DFT results

Calculations on LiGe$_{2}$ [No. 166] with r2SCAN yield an elastic constant C13 of 4.90 GPa, an elastic constant C33 of 53.69 GPa, an elastic constant C44 of 17.90 GPa, a Poisson's ratio (Hill average) of 0.186, a longitudinal speed of sound in a polycrystal of 4.213 km/s and a transverse speed of sound in a polycrystal of 2.616 km/s.
With PBEsol, we obtain for Al$_{2}$Co$_{8}$MoNb [No. 156] an elastic constant C13 of 149.3 GPa, an elastic constant C33 of 398.9 GPa, an elastic constant C44 of 63.19 GPa, a largest spin moment on one atom of 0.703 μB, a Poisson's ratio (Hill average) of 0.327 and a longitudinal speed of sound in a polycrystal of 6.538 km/s.
Calculations on Al$_{3}$Co$_{3}$Si [No. 166] with PBEsol yield an elastic constant C13 of 88.34 GPa, an elastic constant C33 of 320.9 GPa, an elastic constant C44 of 84.17 GPa, a largest spin moment on one atom of 0.251 μB, a Poisson's ratio (Hill average) of 0.267 and a longitudinal speed of sound in a polycrystal of 7.386 km/s.
With PBEsol, we obtain for Lu$_{2}$SiSe [No. 166] an elastic constant C13 of 52.15 GPa, an elastic constant C33 of 128.4 GPa, an elastic constant C44 of 69.28 GPa, a Poisson's ratio (Hill average) of 0.247, a longitudinal speed of sound in a polycrystal of 3.957 km/s and a transverse speed of sound in a polycrystal of 2.295 km/s.
With PBEsol, we obtain for ZnHg$_{3}$Mg$_{2}$S$_{6}$ [No. 156] an elastic constant C13 of 44.36 GPa, an elastic constant C33 of 100.7 GPa, an elastic constant C44 of 14.93 GPa, a Poisson's ratio (Hill average) of 0.369, a longitudinal speed of sound in a polycrystal of 3.963 km/s and a transverse speed of sound in a polycrystal of 1.805 km/s.
Calculations on KScTe2 [P63/mmc] with PBEsol yield an elastic constant C13 of 19.74 GPa, an elastic constant C33 of 56.95 GPa, an elastic constant C44 of 19.89 GPa, a Poisson's ratio (Hill average) of 0.255, a longitudinal speed of sound in a polycrystal of 3.612 km/s and a transverse speed of sound in a polycrystal of 2.073 km/s.
Calculations on Li$_{2}$SiSeO$_{6}$ [No. 146] with PBEsol yield an elastic constant C13 of 13.86 GPa, an elastic constant C33 of 124.5 GPa, an elastic constant C44 of 19.52 GPa and a Poisson's ratio (Hill average) of 0.273.
With PBEsol, we obtain for AlIn$_{3}$YN$_{5}$ [No. 160] an elastic constant C13 of 86.96 GPa, an elastic constant C33 of 268.3 GPa, an elastic constant C44 of 12.61 GPa and a Poisson's ratio (Hill average) of 0.390.
With r2SCAN, we obtain for AlInMgTe$_{4}$ [No. 82] an elastic constant C13 of 21.16 GPa, an elastic constant C33 of 41.27 GPa, an elastic constant C44 of 21.45 GPa, a Poisson's ratio (Hill average) of 0.261, a longitudinal speed of sound in a polycrystal of 3.209 km/s and a transverse speed of sound in a polycrystal of 1.825 km/s.
Calculations on AgCrTi$_{2}$ [No. 123] with PBEsol yield an elastic constant C13 of 120.5 GPa, an elastic constant C33 of 148.0 GPa, an elastic constant C44 of 33.57 GPa, a Poisson's ratio (Hill average) of 0.388, a longitudinal speed of sound in a polycrystal of 5.124 km/s and a transverse speed of sound in a polycrystal of 2.192 km/s.
Calculations on Ga$_{3}$Co$_{4}$Ge [No. 166] with PBEsol yield an elastic constant C13 of 126.2 GPa, an elastic constant C33 of 331.9 GPa, an elastic constant C44 of 62.66 GPa, a largest spin moment on one atom of 0.506 μB, a Poisson's ratio (Hill average) of 0.335 and a longitudinal speed of sound in a polycrystal of 5.599 km/s.
Calculations on KLuS$_{2}$ (potassium lutetium sulfide) [No. 166] with r2SCAN yield an elastic constant C13 of 25.95 GPa, an elastic constant C33 of 85.67 GPa, an elastic constant C44 of 31.24 GPa, a Poisson's ratio (Hill average) of 0.227, a longitudinal speed of sound in a polycrystal of 4.494 km/s and a transverse speed of sound in a polycrystal of 2.672 km/s.